{"formula": "Sr4Zn", "sg": "Pm-3m", "case": "substitutional Ga on the Zn site, 1 out of 8", "xc": "HSE06", "electronic density of states near the Fermi level (within about 0.4 eV) [states/eV per atom]": 1.118}